First-principles data

Ag2Sn (space group P-62m), Cd substituting for Ag (13-fold site), 1 in 18 | HSE06 | mean density of states in a window of roughly ±0.4 eV centred on E_F 0.269 states/eV per atom
hexagonal MgCo6AsP3 (space group P-6m2), Mn substitutional on Co (4-fold site), 1 in 18 | PBEsol | mean density of states in a window of roughly ±0.4 eV centred on E_F 0.642 states/eV per atom
tetragonal Zr3NbCu2 (space group P4/mmm), Ta substitutional on Nb, 1 in 4 | PBEsol | mean density of states in a window of roughly ±0.4 eV centred on E_F 1.131 states/eV per atom
orthorhombic WCoPt (space group Imm2), neutral W on the Pt site, 27-atom cell | HSEsol | mean density of states in a window of roughly ±0.4 eV centred on E_F 0.521 states/eV per atom
UWN4 (space group P4/mmm) | PBEsol+SOC | mean density of states in a window of roughly ±0.4 eV centred on E_F 0.441 states/eV per atom
monoclinic La3GaO (space group C2/m) | AM05 | mean density of states in a window of roughly ±0.4 eV centred on E_F 0.962 states/eV per atom
tetragonal Ta8Ir (space group I4/mmm), neutral Ir on the Ta site (14-fold site), 27-atom cell | optPBE-vdW | mean density of states in a window of roughly ±0.4 eV centred on E_F 0.853 states/eV per atom
monoclinic Hf2Zr2CN (space group C2) | vdW-DF-cx | mean density of states in a window of roughly ±0.4 eV centred on E_F 0.535 states/eV per atom
auricupride (AuCu3), Y substitutional on Au, 1 in 8 | vdW-DF3-opt1 | mean density of states in a window of roughly ±0.4 eV centred on E_F 0.320 states/eV per atom
Ti2MoNi9 (space group P4/mmm), neutral Ni vacancy (site 1 of 4), 48-atom cell | r2SCAN | mean density of states in a window of roughly ±0.4 eV centred on E_F 0.940 states/eV per atom
MoGeO4 (space group I41md) | r2SCAN+rVV10 | mean density of states in a window of roughly ±0.4 eV centred on E_F 0.149 states/eV per atom | spin polarization near E_F 95.20 % | highest spin moment of any atom 1.272 Bohr magnetons
tetragonal Ta2Pd9Ni (space group P4/mmm), neutral Ta on the Ni site, 48-atom cell | optPBE-vdW | mean density of states in a window of roughly ±0.4 eV centred on E_F 0.745 states/eV per atom | spin polarization near E_F -23.47 % | net spin magnetic moment per cell 1.768 Bohr magnetons | highest spin moment of any atom 0.553 Bohr magnetons